{"formula": "bare monoclinic HfO2(001)", "case": "F atom (bonded to Mo, and to Hf of the surface; one of 2 alike) of intact adsorbed MoF6, coverage 0.95 per nm²", "xc": "r²SCAN ΔSCF on r²SCAN+rVV10 geometries", "remark": "its lab check passed, but had no case like this; the surface is metastable, as it has a lower form; partly dissociated, with a bond stretched by over 18%; at best metastable, as a reacted form is lower; a bond of the surface opens", "F 1s BE (vs. E_vac of the adsorbate-free surface, one-point calibration to experiment) [eV]": 690.93}
{"formula": "Si(100)-(2×1), with one F on each dimer atom", "case": "F atom (in C4F5; bonded to C; F-C 1.35 Å) of reacted hexafluorobutadiene (split into C4F5 (on Si) and F (on Si)), coverage 0.85 per nm²", "xc": "PBEsol ΔSCF on r²SCAN+rVV10 geometries", "remark": "its lab check passed, but had no case like this; other products may be lower", "F 1s BE (vs. E_vac of the adsorbate-free surface, one-point calibration to experiment) [eV]": 692.79}
{"formula": "bare monoclinic ZrO2(-111)", "case": "F atom (in F4W; bonded to W, and to Zr of the surface; F-W 1.99 Å, F-surface Zr 2.26 Å) of the adsorbed product of the step WF5* → WF4* + F* (earlier: WF6 dissociates at its bond to F), coverage 0.75 per nm²", "xc": "r²SCAN ΔSCF on r²SCAN+rVV10 geometries", "remark": "its lab check passed, but had no case like this; the product may have lower forms", "F 1s BE (vs. E_vac of the adsorbate-free surface, one-point calibration to experiment) [eV]": 690.74}
{"formula": "In₀.₅Ga₀.₅As(110) (clean surface)", "case": "F atom (bonded to As of the surface) of reacted XeF2 (split into Xe (with no bond to the surface), F (on Ga) and F (on As)), coverage 0.69 × 10¹⁴ cm⁻²", "xc": "HSE06 ΔSCF on r²SCAN+rVV10 geometries", "remark": "its lab check passed, but had no case like this; the alloy is an ordered stand-in; other products may be lower", "F 1s BE (vs. E_vac of the adsorbate-free surface, one-point calibration to experiment) [eV]": 689.17}
{"formula": "hydroxylated anatase TiO₂(001) at a terminal OH coverage of 4.7 nm⁻²", "case": "F atom (bonded to Ti of the surface; one of 2 alike) of reacted XeF2 (split into Xe (with no bond to the surface) and 2 × F (on Ti)), coverage 0.78 × 10¹⁴ cm⁻²", "xc": "PBEsol ΔSCF on r²SCAN+rVV10 geometries", "remark": "its lab check passed, but had no case like this; the real surface's full reconstruction is left out; other products may be lower", "F 1s BE (vs. E_vac of the adsorbate-free surface, one-point calibration to experiment) [eV]": 689.38}
{"formula": "Mo(110), with half a layer of O in threefold hollows (2×1)", "case": "F atom (bonded to C) of intact adsorbed CF2, coverage 0.89 per nm²", "xc": "PBEsol ΔSCF on r²SCAN+rVV10 geometries", "remark": "its lab check passed, but had no case like this", "F 1s core-level binding energy relative to EF (calibrated against one experimental peak) [eV]": 685.71}
{"formula": "bare (111)-oriented aluminum surface", "case": "F atom (bonded to 2 Al of the surface; one of 2 alike) of the adsorbed product of the step WF5* → WF4* + F* (earlier: WF6 dissociates at its bond to F), coverage 0.91 × 10¹⁴ cm⁻²", "xc": "RPBE ΔSCF on r²SCAN+rVV10 geometries", "remark": "its lab check passed, but had no case like this; not fully relaxed in its magnetic state; may be in another magnetic state; the product may have lower forms", "F 1s core-level binding energy relative to EF (calibrated against one experimental peak) [eV]": 685.81}
{"formula": "bare (0001)-oriented ruthenium surface", "case": "F atom (bonded to Ti, and to Ru of the surface; F-Ti 1.93 Å, F-surface Ru 2.19 Å; one of 2 alike) of intact adsorbed TiF4, coverage 0.99 × 10¹⁴ cm⁻²", "xc": "RPBE ΔSCF on r²SCAN+rVV10 geometries", "remark": "its lab check passed, but had no case like this", "F 1s core-level binding energy relative to EF (calibrated against one experimental peak) [eV]": 683.67}
{"formula": "bare Pt(111)", "case": "F atom (in FN; bonded to N) of reacted NF3 (split into FN (on Pt) and 2 × F (on Pt)), coverage 0.94 per nm²", "xc": "PBEsol ΔSCF on r²SCAN+rVV10 geometries", "remark": "its lab check passed, but had no case like this; other products may be lower", "F 1s core-level binding energy relative to EF (calibrated against one experimental peak) [eV]": 684.93}
{"formula": "bare (111)-oriented iridium surface", "case": "F atom (bonded to Ta; 4.4 Å above the adsorbate-free surface's top heavy atom) of intact adsorbed TaF5, coverage 0.98 × 10¹⁴ cm⁻²", "xc": "RPBE ΔSCF on r²SCAN+rVV10 geometries", "remark": "its lab check passed, but had no case like this; a charge-transfer final state, so the main line may lie higher", "F 1s core-level binding energy relative to EF (calibrated against one experimental peak) [eV]": 684.14}
{"formula": "MgO(100) (clean surface)", "case": "F atom (bonded to 2 Mg of the surface) of reacted XeF2 (split into Xe (with no bond to the surface) and 2 × F (on Mg)), coverage 0.71 × 10¹⁴ cm⁻²", "xc": "PBEsol ΔSCF on r²SCAN+rVV10 geometries", "remark": "its lab check passed, but had no case like this; other products may be lower", "F 1s BE (vs. E_vac of the adsorbate-free surface, one-point calibration to experiment) [eV]": 687.78}
{"formula": "hydroxylated hexagonal La2O3(0001), with 10.0 OH per nm²", "case": "F atom (in F5W; bonded to W; F-W 1.87 Å) of the adsorbed product of the step O-H* + WF6 → O-WF5* + HF, coverage 0.83 per nm²", "xc": "r²SCAN ΔSCF on r²SCAN+rVV10 geometries", "remark": "its lab check passed, but had no case like this; one of several forms of this termination; the surface is metastable, as it has a lower form; the product may have lower forms; a little less sure, as it converged slowly", "F 1s BE (vs. E_vac of the adsorbate-free surface, one-point calibration to experiment) [eV]": 688.44}